At the r2SCAN+rVV10 level, the etch step (*O)SiF3 + HF(g) + HF(g) → *OH + HF(g) + SiF4(g) (HF breaking the last Si-O back bond, with a second HF as the proton's relay; once the site has reacted with 2 HF) on amorphous SiO2 surface bearing 1.4 free OH groups per square nanometer (Si site with initial Si-F bond lengths of 1.56, 1.57 and 1.58 Å and Si-O of 1.59 Å, cleavage of the 1.59 Å bond, 1.45 nm² surface cell) (remark: not checked against measurements; one patch of a glass that a learned potential made; one site of one small amorphous model; the surface is metastable, as it has a lower form) shows a pre-reaction coadsorption energy of the two molecules (negative values indicate binding) of -1.39 eV, a ΔE (separated reactants → separated products) of -0.03 eV, a net energy change from separated reactants to separated products at the best site located of -0.11 eV, an energy of reaction from infinitely separated reactants to surface-bound products prior to desorption of -1.09 eV and a desorption energy E_des of both gas-phase products of 1.05 eV.
At the r2SCAN+rVV10 level, the etch step (*N)2(*NH)SiF + HF(g) + MeOH(g) → (*N)2SiF2···*NH2 + CH3OH(g) (HF adding across the Si-N back bond (to *NH), with MeOH as the proton's relay) on NH2/NH-terminated β-Si3N4(0001) (6.0 NH2/nm², 6.0 NH/nm²) (1.50 nm² slab model) (remark: not checked against measurements) shows a pre-reaction coadsorption energy of the two molecules (negative values indicate binding) of -1.55 eV, a ΔE (separated reactants → separated products) of 0.08 eV, an energy of reaction from infinitely separated reactants to surface-bound products prior to desorption of -0.61 eV and a desorption energy E_des of the volatile product of 0.69 eV.